First-principles data

When rhombohedral KLaO₂(10-14) on a cubic BaF₂(110) substrate, coincidence cell 3 is calculated with r2SCAN+rVV10 with HSE06 band edges, the VBO (KLaO₂ − BaF₂) is 3.67 eV and the CBO (KLaO₂ − BaF₂) is -0.0364 eV.
We ran r2SCAN+rVV10 with HSE06 band edges on Fm-3m CaF2(110) on I-42m Cu2CdSnS4(001) and found that its VBO (CaF₂ − Cu₂CdSnS₄) is -4.31 eV and its CBO (CaF₂ − Cu₂CdSnS₄) is 4.11 eV.
We ran r2SCAN+rVV10 with HSE06 band edges on TiO₂(112) (I4₁/amd) on a triclinic HfZrO₄(001) [baddeleyite (001)] substrate and found that its VBO (TiO₂ − HfZrO₄) is 0.0308 eV and its CBO (TiO₂ − HfZrO₄) is -1.74 eV.
We ran r2SCAN+rVV10 with HSE06 band edges on cubic CaF₂(110) on a tetragonal OsAl₂(101) substrate and found that its VBO (CaF₂ − OsAl₂) is -6.67 eV and its CBO (CaF₂ − OsAl₂) is 1.78 eV.
When cubic AlP(110) on a rhombohedral BaSnF₆(11-20) substrate is calculated with r2SCAN+rVV10 with HSE06 band edges, the VBO (AlP − BaSnF₆) is 5.92 eV and the CBO (AlP − BaSnF₆) is 0.431 eV.
When tetragonal SnO₂(100) on a tetragonal MgF₂(110) substrate is calculated with r2SCAN+rVV10 with HSE06 band edges, the VBO (SnO₂ − MgF₂) is 2.06 eV and the CBO (SnO₂ − MgF₂) is -4.72 eV.
When hexagonal BeO(0001)B on an orthorhombic Mg₂PN₃(100) substrate, coincidence cell 2 is calculated with r2SCAN+rVV10 with HSE06 band edges, the VBO (BeO − Mg₂PN₃) is -3.34 eV and the CBO (BeO − Mg₂PN₃) is 1.11 eV.
When cubic KZnF₃(100) on a tetragonal BaTiO₃(100) substrate is calculated with r2SCAN+rVV10 with HSE06 band edges, the VBO (KZnF₃ − BaTiO₃) is -2.00 eV and the CBO (KZnF₃ − BaTiO₃) is 1.09 eV.